We ran rev-vdW-DF2 on HBr adsorbed on the bare (111) facet of Pd (coverage 0.95 per nm², reacted: split into Br (on Pd) and H (on Pd), 1 Br-H bond opened) and found that its shortest bond length between an Br atom of the adsorbate and an Pd atom of the surface is 2.56 Å.